Calculated properties

crystal & symmetry & method & mass density [g/cm^3] & energy relative to competing phases [meV/atom] & cohesive energy per atom [eV/atom] & Fermi-level density of states [per eV per atom] \\
\hline
Na2Li2Ba & I4/mmm, no. 139 & DFT (PBE) & 1.76 & 55 & 1.41 & 0.77 \\